DFT (LDA) predicts that Zr4BN3 [Pm-3m, #221] (at 2 GPa) has an electronic DOS in a window of about ±0.2 eV centered on the Fermi energy of 0.321 states/eV per atom.

DFT-r2SCAN gives Ag2HgPbS2Te2 [C2, #5] (-1% uniaxial strain along [010]) an electronic DOS in a window of about ±0.2 eV centered on the Fermi energy of 0.161 states/eV per atom, a strain-induced change in total energy of 0.177 meV/atom and a longitudinal stress in uniaxial tension (+) or compression (−) of -0.178 GPa.